Computed values

Crystal, Space group, Case, Functional, Remark, "Distance from the Mo atom to its nearest neighbour, O (charge 0) [Å]", Displacement of the Mo atom from the lattice site (charge 0) [Å]
ordered Mg0.5Zn0.5O, "Pmc21, orthorhombic", "molybdenum-for-zinc substitution (MoZn), alloy with an ordered atomic arrangement", DD-RSH-CAM, this charge state isn't settled, 2.00, 0.34